Computed values

Formula & Case & Theory & Remark & Result \\
\hline
an O vacancy with added NH near the interface of amorphous SiO2 on amorphous InGaZnO4 & 3.3 Å into the amorphous InGaZnO4 from interface 1 & HSE06 & one site in one model & net spin moment, q = +1 1 μ_B; max. Hirshfeld spin per atom (N, q = +1) 0.68 μ_B \\
regular C-C bond with added 2 H near the interface of SiO2 on the polar faces of 4H-SiC (model 4) & depth 1.1 Å in the 4H-SiC, SiO2 on Si-face (0001), interface 1 & HSE06 & one site in one model & net spin moment, q = +1 1 μ_B; max. Hirshfeld spin per atom (C, q = +1) 0.47 μ_B \\
B occupying a lattice site of Si with additional H near the interface between a film of SiO2 and its Si(001) substrate & distance from interface 1 into the Si: 3.7 Å & HSE06 & one site in one model; the passivant doesn't stay bonded at the defect; its depth differs with its charge & net spin moment, q = -1 1 μ_B; max. Hirshfeld spin per atom (Si, q = -1) 0.47 μ_B \\
Si-rich a-SiN:H (13% H) containing one added Mo atom & q = +1, average of the lowest-energy sites of the cells & r²SCAN & the glass is a bond-switching model & total magnetic moment 2 μ_B \\